DFT results

At the DFT-PBE level, CSi3 [C2/m] shows a density of states N(E) averaged over approximately EF ± 0.4 eV of 0.144 states/eV per atom.
At the rSCAN level, Mo2WFe3Ge2 [Pmm2] shows a density of states N(E) averaged over approximately EF ± 0.4 eV of 0.617 states/eV per atom, a degree of spin polarisation around EF of -5.50 % and a maximum local spin moment of 2.740 Bohr magnetons.
At the DFT-PBEsol level, Ga substituting for Al in ZnAl2 [P-3m1] (under -3% of biaxial strain in the (0001) plane ({111} on the underlying cubic axes), 12.5% Ga) shows a density of states N(E) averaged over approximately EF ± 0.4 eV of 0.316 states/eV per atom.
At the DFT (r2SCAN) level, Ba₂SnRuO₆ [P4/mmm] shows a density of states N(E) averaged over approximately EF ± 0.4 eV of 0.198 states/eV per atom, a degree of spin polarisation around EF of -67.52 % and a maximum local spin moment of 1.430 Bohr magnetons.
According to DFT-PBE, TaMoN₂ [P6₃/mmc] (remark: doubtful: the cell's symmetry or starting geometry may have kept it from a lower structure) has a density of states N(E) averaged over approximately EF ± 0.4 eV of 0.275 states/eV per atom.
At the DFT-PBE level, a Fe dopant on a Co site (Fe_Co) in Co₂Al₃ [C2/m] (16.7% Fe substitution) shows a density of states N(E) averaged over approximately EF ± 0.4 eV of 0.575 states/eV per atom.
At the DFT-PBE level, Hf₂Al [I4/mcm] shows a density of states N(E) averaged over approximately EF ± 0.4 eV of 0.957 states/eV per atom.
According to DFT-PBEsol, the neutral Ga vacancy (V_Ga) (4-fold site) in Pd₃Ga₇ [Im3̄m] (40-site supercell) has a density of states N(E) averaged over approximately EF ± 0.4 eV of 0.305 states/eV per atom.
At the DFT-PBE level, a sheet of Sn4Se3STe4 shows a density of states N(E) averaged over approximately EF ± 0.4 eV of 0.275 states/eV per atom and an enthalpy of mixing from the two-dimensional end members SnSeTe and SnSTe of the same structure type of 1.786 meV per atom.
At the DFT-PBEsol level, Hf2CSi [Pmn21] shows a density of states N(E) averaged over approximately EF ± 0.4 eV of 0.453 states/eV per atom.
According to DFT-PBE, a sheet of PdNb2Se3S3 has a density of states N(E) averaged over approximately EF ± 0.4 eV of 0.191 states/eV per atom and an enthalpy of mixing from the two-dimensional end members PdNb₂S₆ and PdNb₂Se₆ of the same structure type of -2.788 meV per atom.
According to rev-vdW-DF2, Sb substituting for Sn (site 2 of 2) in Ag5CuSn2 [Pm] (1 in 8) has a density of states N(E) averaged over approximately EF ± 0.4 eV of 0.267 states/eV per atom.
At the DFT (LDA) level, ThGeSe [I4/mmm] shows a density of states N(E) averaged over approximately EF ± 0.4 eV of 0.229 states/eV per atom.
At the DFT-PBE level, TiNbCo₄ [F4̄3m] shows a density of states N(E) averaged over approximately EF ± 0.4 eV of 1.527 states/eV per atom, a degree of spin polarisation around EF of -11.28 % and a maximum local spin moment of 0.431 Bohr magnetons.
At the DFT-PBE level, D019 NbCo₃ shows a density of states N(E) averaged over approximately EF ± 0.4 eV of 1.081 states/eV per atom.
According to SCAN, Rb₃As [P6₃/mmc] (remark: doubtful) has a density of states N(E) averaged over approximately EF ± 0.4 eV of 0.085 states/eV per atom.
According to DFT (LDA), BiSbCl₈ [Immm] (remark: doubtful: the cells may differ in a second way, such as a distortion that only some of them made, so their differences needn't come from the stated change) has a density of states N(E) averaged over approximately EF ± 0.4 eV of 0.256 states/eV per atom.
At the DFT (LDA) level, PtNiSi₂ [P4mm] shows a density of states N(E) averaged over approximately EF ± 0.4 eV of 0.250 states/eV per atom.
At the DFT-PBEsol level, a neutral Ru-on-Pt antisite (next to 7 Pt and 5 Ru) in Ru3Pt5 [C2/m] (24-atom cell) shows a density of states N(E) averaged over approximately EF ± 0.4 eV of 1.052 states/eV per atom.
According to DFT (LDA), Al substituting for Ni in B20 NiSi [P213] (6.25% Al) has a density of states N(E) averaged over approximately EF ± 0.4 eV of 0.401 states/eV per atom.
At the DFT-PBEsol level, the neutral Sb vacancy (V_Sb) (next to 3 Cd and 1 Sn) in CdSnSb₂ [P3m1] (36-site supercell) shows a density of states N(E) averaged over approximately EF ± 0.4 eV of 0.259 states/eV per atom.
At the DFT-PBE level, Ta₂CrV₂N₅ [P3m1] shows a density of states N(E) averaged over approximately EF ± 0.4 eV of 0.279 states/eV per atom.